Calculated properties

Within DFT-PBEsol, Ti6InSi (space group P-6m2) is found to have a min. optical phonon freq. at Γ (imag. as negative) of 113.0 cm-1, a ρph(300 K) in the ab plane of 192.8 uOhm cm, a c-axis resistivity due to electron-phonon scattering at 300 K of 72.21 uOhm cm, an electron-phonon coupling strength λ of 0.583 and an electron mean free path at 300 K of 2.012 nm.
Al2S2ClBr (space group Cm) was studied in rVV10, where its min. optical phonon freq. at Γ (imag. as negative) equals 52.46 cm-1.
Within DFT (LDA), VCsN2 (space group Fd-3m) is found to have a min. optical phonon freq. at Γ (imag. as negative) of 68.16 cm-1.
Pt2IBr3 (space group P1) ((001) in-plane biaxial strain of -2%) was studied in DFT-PBEsol, where its min. optical phonon freq. at Γ (imag. as negative) equals 31.41 cm-1.
AgAuCl6 (space group R-3) was studied in DFT-PBEsol, where its min. optical phonon freq. at Γ (imag. as negative) equals 57.27 cm-1.
Within DFT-r2SCAN, ZnSnS2 (space group R-3m) is found to have a min. optical phonon freq. at Γ (imag. as negative) of -85.95 cm-1.
Within DFT-HSE06, Ta3CN2 (space group Amm2) is found to have a min. optical phonon freq. at Γ (imag. as negative) of 136.3 cm-1.
NaSbSe2 (space group R-3m) ((11-20) in-plane biaxial strain of +1.5%) was studied in DFT-PBEsol, where its min. optical phonon freq. at Γ (imag. as negative) equals 67.58 cm-1.